Computed values

Task: estimate the HSE06 ΔSCF on r2SCAN+rVV10 geometries result for a surface O atom (bonded to H and Zn, and to In of the adsorbate; 0.5 Å above the adsorbate-free surface's top heavy atom) beside the adsorbed product of the step O-H* + In(acac)3 → O-In(acac)2* + Hacac on hydroxylated wurtzite ZnO(0001), with 5.6 bridging OH per nm² (coverage 0.92 per nm²) (remark: its lab check passed, but had no case like this; the slab has an unscreened polarization field; the slab's own field lowers the top's lines by roughly 0.2 eV against the substrate's; the product may have lower forms).
Answer: core-level O 1s binding energy (from the vacuum level of the adsorbate-free surface, calibrated to one measured line) 534.69 eV and core-level O 1s binding-energy shift (relative to the substrate's own line) 1.57 eV

Q: What does HSE06 ΔSCF on r2SCAN+rVV10 geometries give for a surface O atom (bonded to 2 Ti, and to Al of the adsorbate; level with the adsorbate-free surface's top heavy atom) beside intact adsorbed AlMe2(OiPr) on bare (101) surface of anatase TiO2 (adsorption density 0.86 nm⁻²) (remark: its lab check passed, but had no case like this)?
A: The core-level O 1s binding energy (from the vacuum level of the adsorbate-free surface, calibrated to one measured line) is 536.09 eV and the core-level O 1s binding-energy shift (relative to the substrate's own line) is 0.44 eV.

Q: What does r2SCAN ΔSCF on r2SCAN+rVV10 geometries give for an O atom (bonded to O, and to 2 Zr of the surface) of intact adsorbed O3 on clean monoclinic ZrO2(-111) surface (adsorption density 0.75 nm⁻²) (remark: its lab check passed, but had no case like this; less sure, as electrons probably drifted into a level that the hole pulls down)?
A: The core-level O 1s binding energy (from the vacuum level of the adsorbate-free surface, calibrated to one measured line) is 536.95 eV, the core-level O 1s binding-energy shift (relative to the substrate's own line) is 1.80 eV and the final-state (screening) part of the O 1s shift (relative to the substrate's own line) is 0.33 eV.

Q: What does PBEsol ΔSCF on r2SCAN+rVV10 geometries give for an O atom (in CHO2; bonded to C, and to Hf of the surface; one of 2 alike) of reacted HCOOH (split into CHO2 (on Hf) and H (on O)) on amorphous HfO2 with 6.7 F per nm² (coverage 0.84 per nm²) (remark: its lab check passed, but had no case like this; one small patch, and a learned potential made the glass; the surface is metastable, as it has a lower form; other products may be lower)?
A: The core-level O 1s binding energy (from the vacuum level of the adsorbate-free surface, calibrated to one measured line) is 537.50 eV and the core-level O 1s binding-energy shift (relative to the substrate's own line) is 1.72 eV.